DFT results

## iron titanium oxide Fe2TiO5 (space group Cmc2_1, #36)
DFT-PBE results
mean electron effective mass: 2.07 electron masses

## alpha-Si3N4
DFT-PBE results
mean electron effective mass: 0.71 electron masses
observed: Si3N4 (amorphous): electron mass 0.5 m_e (film, approximate value)